{"compound": "Cs2TlMo3F12", "space_group": "C2/m", "method": "r2SCAN+U", "hole effective density of states (Nv) at 300 K [per cm³]": 1.9e+20, "separation of the two highest valence bands in the VBM spin channel [eV]": 0.17, "depth of the opposite-spin valence-band top below the VBM [eV]": 0.26}
{"compound": "weberite Na2CuGaF7", "method": "HSE", "calculated band gap [eV]": 4.7}
{"compound": "Y5GeSe5", "space_group": "C2/m", "method": "r2SCAN+rVV10", "stiffness matrix element C46 [GPa]": 0.1}
{"compound": "CrP4", "space_group": "C2/m", "method": "r²SCAN", "average volume of chromium atoms by Bader partitioning [Å³]": 10.1, "average volume of phosphorus atoms by Bader partitioning [Å³]": 17.7}
{"compound": "SrSnGe", "space_group": "P63/mmc", "method": "r²SCAN", "real part of the dielectric constant at a wavelength of 633 nm": 17, "optical dielectric constant (imaginary part, 633 nm)": 18}
{"compound": "Cs3Mg2HgCl9", "space_group": "P-3m1", "method": "HSE", "calculated band gap [eV]": 3.4}
{"compound": "MgRhAl4", "space_group": "Pmma", "method": "r²SCAN", "mean atomic volume [Å3/atom]": 17}
{"compound": "Rb4EuBr6", "space_group": "R-3c", "method": "r2SCAN+rVV10", "per-atom electron population of the occupied Rb(4p) states": 6.0, "Rb 4p-band center vs. VBM (occupied states) [eV]": -12.72, "per-atom electron population of the occupied Eu(5d) states": 1.3, "per-atom electron population of the occupied Eu(4f) states": 7.0, "Eu 4f-band center vs. VBM (occupied states) [eV]": -0.04, "per-atom electron population of the occupied Br(4p) states": 5.6}
{"compound": "AuVTe4", "space_group": "P2/m", "method": "r2SCAN+rVV10", "largest magnetic moment from the spin density integrated over an atomic sphere [Bohr magnetons]": 1.98}
{"compound": "RbBiSiS4", "space_group": "P21/c", "method": "r2SCAN shifted to the HSE06 gap with spin–orbit coupling", "RI (long-wavelength limit)": 2.53, "optical dielectric constant": 6.39, "n(589 nm)": 2.85, "birefringence Δn at long wavelengths": 0.179, "589 nm birefringence": 0.301, "lowest photon energy with direct absorption coefficient α_dir ≥ 1 μm⁻¹ [eV]": 2.41}
{"compound": "ZrNbGe", "space_group": "P4/nmm", "method": "r²SCAN", "average Bader charge of Zr [e]": 1.32, "average Bader charge of Nb [e]": 0.41, "average Bader charge of Ge [e]": -1.73}
{"compound": "Na2LiPt2O6", "space_group": "C2/m", "method": "r²SCAN", "plasma frequency [eV]": 1.13, "rms band velocity at the Fermi level [×10⁵ m/s]": 1.06, "ρ0 × λ [×10⁻¹⁶ Ω m²]": 45.2, "min. plasma freq. [eV]": 0.47, "maximum Drude plasma frequency [eV]": 1.44, "resistivity scaling figure of merit ρλ for the best axis [×10⁻¹⁶ Ω m²]": 28.9}
{"compound": "Hf2TaGa2", "space_group": "P4/mbm", "method": "r²SCAN", "zz component of the Hf electric-field-gradient tensor in its principal axis system [×10²¹ V/m²]": 1.63, "quadrupole asymmetry parameter for hafnium": 0.57, "abs(CQ) for Hf [MHz]": 133, "highest pure quadrupole resonance frequency of hafnium [MHz]": 27.5, "zz component of the Ta electric-field-gradient tensor in its principal axis system [×10²¹ V/m²]": 12.7, "quadrupole asymmetry parameter for tantalum": 0.00}
{"compound": "NiPS4", "space_group": "P-1", "method": "r2SCAN+rVV10 shifted to the HSE06 gap", "RI (long-wavelength limit)": 2.60, "optical dielectric constant": 6.75, "birefringence Δn at long wavelengths": 0.873, "589 nm birefringence": 0.262, "lowest photon energy with direct absorption coefficient α_dir ≥ 1 μm⁻¹ [eV]": 1.64, "calculated blueshift of the absorption onset from the bandgap [eV]": 0.03}
{"compound": "CsIClF", "space_group": "R3m", "method": "r2SCAN+rVV10", "average volume of cesium atoms by Bader partitioning [Å³]": 37.1, "average volume of iodine atoms by Bader partitioning [Å³]": 38.0, "average volume of chlorine atoms by Bader partitioning [Å³]": 30.2, "average volume of fluorine atoms by Bader partitioning [Å³]": 18.6}
{"compound": "Ba3CaPdO6", "space_group": "R-3c", "method": "HSE", "calculated minimum direct band gap [eV]": 3.51, "calculated band gap with SOC [eV]": 3.51}
{"compound": "Rb2Ca2BiAs", "space_group": "P4mm", "method": "HSE", "calculated minimum direct band gap [eV]": 1.68, "calculated band gap with SOC [eV]": 1.20, "calculated direct gap Eg,dir with spin-orbit coupling included [eV]": 1.21}
{"compound": "Ba2PdInO6", "space_group": "Fm-3m", "method": "r²SCAN", "μ_Pd [Bohr magnetons]": 0.28, "μ_O [Bohr magnetons]": 0.10}
{"compound": "Zr3RuRh2Ga3", "space_group": "P-62m", "system": "99Ru Mössbauer spectrum", "method": "r²SCAN", "ruthenium isomer shift referenced to metallic ruthenium [mm/s]": -0.36, "Mössbauer quadrupole coupling of ruthenium [mm/s]": 1.29, "zz component of the Ru electric-field-gradient tensor in its principal axis system [×10²¹ V/m²]": 16.6, "quadrupole asymmetry parameter for ruthenium": 0.00}
{"compound": "Na2Fe2Cl7", "space_group": "P21", "method": "r2SCAN+U+rVV10", "per-atom electron population of the occupied Fe(3d) states": 6.0, "Fe 3d-band center vs. VBM (occupied states) [eV]": -4.92, "per-atom electron population of the occupied Cl(3p) states": 5.6, "Cl 3p-band center vs. VBM (occupied states) [eV]": -2.56}
{"compound": "Mn3O4F2", "space_group": "P-1", "method": "r2SCAN+U", "stiffness matrix element C45 [GPa]": 37.3, "stiffness matrix element C46 [GPa]": 11.3, "stiffness matrix element C56 [GPa]": 32.7}
{"compound": "NaIn", "space_group": "Fd-3m", "method": "r²SCAN", "CIE L*": 88, "redness (a*)": -4, "CIE b*": 3, "chroma C*": 5}
{"compound": "SrLaIn", "space_group": "P3m1", "method": "r²SCAN", "enthalpy of formation [eV/atom]": -0.4}
{"compound": "Pd5P2", "space_group": "C2/c", "method": "r²SCAN", "bulk modulus K [GPa]": 154}